DFT results

diamond cubic silicon, substitutional Ta atom, charge 0, spin 1/2, about D2d symmetry, nucleus: Si with 4 Si at 2.35 to 2.36 Å, 5.98 Å from the atom with the most spin, mean of 8 alike by PBEsol on HSE06 geometries (remark: the isotropic part lacks core polarization) → isotropic ²⁹Si hyperfine coupling a -0.36 MHz, axial ²⁹Si hyperfine coupling b (A∥ = a + 2b) -0.42 MHz